Computed values

- orthorhombic Cd<sub>2</sub>HgZnTe<sub>4</sub> (Amm2, #38): DFT-r2SCAN heat of formation -0.46 eV atom⁻¹
- rhombohedral KSr<sub>2</sub>InBr<sub>6</sub> (R3, #146): DFT-r2SCAN lattice parameter along the a axis 8.106 Å, lattice constant c 20.51 Å, calculated density 3.452 g/cm3, average nearest-neighbor distance 3.086 Å
- monoclinic Nb<sub>3</sub>VSe<sub>10</sub> (Pm, #6): rVV10 calculated density 5.016 g/cm3, average nearest-neighbor distance 2.408 Å, lattice parameter along the a axis 8.251 Å, b lattice parameter 4.970 Å, lattice constant c 9.040 Å, β angle of the conventional unit cell 91.45 °
- SnGeSi2O8 (Cmmm): r2SCAN+rVV10 electron effective mass m* 0.33 m_e
- Zn4S2SeTe (P4mm): DFT-PBEsol heat of formation -0.40 eV atom⁻¹
- Sr2CuGa (R3m): MACE-MPA-0 (machine-learned potential) volume per atom 33.8 Å^3/atom
- monoclinic MgSbSe<sub>2</sub>I (C2/m, #12), +0.8% axial strain in the [100] direction: DFT-r2SCAN static dielectric constant ε<sub>0</sub> 22.4
- cubic Ba<sub>2</sub>SrSc (F-43m, #216): DFT-HSE06 (remark: without LO-TO splitting) highest optical phonon frequency at Γ 109 1/cm
- Cd2SiO4 (P-3m1): DFT-PBEsol (remark: without LO-TO splitting) highest optical phonon frequency at Γ 893 1/cm
- tetragonal CaRhCoP<sub>2</sub> (I-4m2, #119): DFT-PBEsol lowest optical-branch frequency at the BZ center (negative for an imaginary mode) 139.2 1/cm
- MgAgCu2 (I4/mmm): HISS+SOC calculated band-gap energy 0.00 eV
- hexagonal MgPd<sub>2</sub>In<sub>3</sub> (P6/mmm, #191): DFT-r2SCAN (remark: without LO-TO splitting) highest optical phonon frequency at Γ 242 1/cm